r2SCAN meta-GGA predicts that MnCo intermetallic [Pm-3m, no. 221] has a permittivity at 633 nm (ε1) of 9.2 and a permittivity at 633 nm (ε2) of 14.
r2SCAN+rVV10 predicts that lanthanum tin bismuth selenide (La4SnBiSe2) [P2/m, no. 10] has a permittivity at 633 nm (ε1) of 7.0 and a permittivity at 633 nm (ε2) of 8.3.